Calculated properties

PBEsol predicts that Hf$_{3}$MoN$_{6}$Ti$_{2}$ (space group P$\bar{6}$2m, #189) (remark: doubtful: it includes the strain energy of another functional's geometry) has an E$_{mix}$ (ref. HfTiN$_{2}$ and HfMoN$_{2}$, both P$\bar{6}$m2) of -42.07 meV atom⁻¹.

PBE predicts that Hf$_{3}$Mo$_{2}$N$_{6}$Ti (space group P$\bar{6}$2m, #189) (remark: doubtful: it includes the strain energy of another functional's geometry) has an E$_{mix}$ (ref. HfTiN$_{2}$ and HfMoN$_{2}$, both P$\bar{6}$m2) of -48.20 meV atom⁻¹.